First-principles data

Q: What does r2SCAN+rVV10 with HSE06 band edges give for the Sn(100)/AlAs(110) interface (remark: this method failed a lab check: a barrier's change between two metals on one substrate)?
A: The n-type Schottky barrier height is 0.913 eV and the p-type Schottky barrier height is 1.07 eV.

Task: estimate the r2SCAN+rVV10 result for the TiN(100)/Zn2SnO4(001) [spinel (100)] interface.
Answer: shortest interatomic distance across the interface 2.15 Å and potential step due to the interface dipole -0.893 eV

Q: What does r2SCAN+rVV10 with HSE06 band edges give for Fm-3m MgO(100) on Pnma LaAsTe(101)?
A: The band offset VBM(film) − VBM(substrate) is -3.19 eV and the band offset CBM(film) − CBM(substrate) is 3.05 eV.

Task: estimate the r2SCAN+rVV10 result for the Cs(110)/cubic ZnS(110) interface (remark: this method failed a lab check: work of separation).
Answer: work of separation W_sep 0.709 J m-2

Task: estimate the r2SCAN+rVV10 result for P63/mmc LaSeF(10-10) on Fm-3m CaS(100).
Answer: work of separation W_sep 0.663 J m-2, shortest interatomic distance across the interface 2.18 Å and potential step due to the interface dipole 0.0734 eV

Task: estimate the r2SCAN result for the Ag(Na) alloy at 800 K.
Answer: segregation free energy at grain boundaries (ΔF_seg) -0.277 eV, E_seg,min -0.373 eV and volume change per solute atom 3.81 Å³

Task: estimate the r2SCAN+rVV10 result for the Pt(111)/Tm(0001) interface, fit 2.
Answer: work of separation W_sep 5.45 J m-2, shortest interatomic distance across the interface 2.60 Å and contact potential V_c 2.31 eV

Task: estimate the r2SCAN+rVV10 result for the MnTiO3(01-12)/AlAs(110) interface.
Answer: work of separation W_sep 1.01 J m-2, shortest interatomic distance across the interface 1.76 Å and potential step due to the interface dipole -2.02 eV

Q: What does r2SCAN+rVV10 with HSE06 band edges give for the Nb(100)/GaSe(0001) (P63/mmc) interface, fit 2 (remark: this method failed a lab check: a barrier's change between two metals on one substrate)?
A: The n-type Schottky barrier height is 1.38 eV and the p-type Schottky barrier height is 0.417 eV.

Task: estimate the r2SCAN+rVV10 with HSE06 band edges result for a film of SiC(110) (F-43m) on PbSe(110).
Answer: band offset VBM(film) − VBM(substrate) -1.17 eV and band offset CBM(film) − CBM(substrate) 0.747 eV

Task: estimate the r2SCAN+rVV10 with HSE06 band edges result for a film of InGaO3(0001) on CdCl2(0001).
Answer: band offset VBM(film) − VBM(substrate) 0.957 eV and band offset CBM(film) − CBM(substrate) -0.608 eV

Q: What does r2SCAN give for monoclinic MgBe2Te3 in Cc?
A: The computed direct band gap is 2.79 eV.

Task: estimate the r2SCAN+rVV10 with HSE06 band edges result for F-43m SiC(100) on P63mc CdS(10-10).
Answer: band offset VBM(film) − VBM(substrate) 0.240 eV and band offset CBM(film) − CBM(substrate) 0.273 eV

Q: What does r2SCAN+rVV10 give for the ErAs(100)/Al(100) interface?
A: The work of separation W_sep is 1.16 J m-2, the shortest interatomic distance across the interface is 2.55 Å and the contact potential V_c is -0.202 eV.

Task: estimate the r2SCAN+rVV10 result for F-43m YNiBi(110) on I-42d CuGaSe2(110).
Answer: work of separation W_sep 1.28 J m-2, shortest interatomic distance across the interface 2.26 Å and potential step due to the interface dipole -1.19 eV

Task: estimate the r2SCAN+rVV10 with HSE06 band edges result for the TiN(100)/ThCl4(001) interface (remark: this method failed a lab check: a barrier's change between two metals on one substrate).
Answer: n-type Schottky barrier height 0.540 eV and p-type Schottky barrier height 4.54 eV